Calculated properties

Crystal, Symmetry, System, Theory, Result
Sc4AgIn2Ga (10-10), "R-3m, No. 166", 7.0 Å film, WC, density of states within about 0.2 eV of the Fermi level 0.915 states/eV per atom
HfZr2TiN4 (010), "C2/m, No. 12", 6.3 Å film, r2SCAN meta-GGA, density of states within about 0.2 eV of the Fermi level 0.471 states/eV per atom
Ti3Fe5RuSi3, Imm2, -, rev-vdW-DF2, energy of mixing from TiFe2Si and TiRu2Si in the Fm-3m structure 20.11 meV/atom
GeS2, "I-42d, No. 122", "substitutional Fe impurity at the Ge site, 1 in 16", DFT (PBEsol), substitution energy 1.29 eV